Computed values

crystal & system & functional & remark & energy of reaction (final minus initial state) [eV] \\
\hline
an As dangling bond (backed by two Ga) near the interface of Al2O3 on As-terminated GaAs(001) & 0.7 Å into the GaAs from interface 1, the upper As-terminated (001) face of GaAs against Al2O3, total charge 0, reaction: among the atoms of As-H + HF, a step that breaks As-H and F-H and forms As-As and H-H & HSE06 & one path at one site in one model; the start was held apart, and is no minimum; not checked against measurements & -1.35 \\
germanium dangling bond with two Ge neighbors and one O neighbor, near the interface between Ge(001) and GeO2 & 0.9 Å into the Ge from interface 1, total charge 0, reaction: Ge• + HF → Ge-F + H & r2SCAN+rVV10 & one path at one site in one model; an end point may not be fully relaxed; the path dips below its start; the path dips below its end; not checked against measurements & 1.40 \\